{"compound": "clean (110) surface of tungsten", "system": "surface W atom (bonded to 10 W, and to O of the adsorbate; 0.2 Å above the adsorbate-free surface's top heavy atom) beside intact adsorbed benzaldehyde, at a coverage of 0.88/nm²", "method": "r²SCAN on r²SCAN+rVV10 geometries", "Q_Bader of W (ground state) [e]": 0.47, "net Bader charge of the core-ionized tungsten atom, core-hole charge included [e]": -0.09}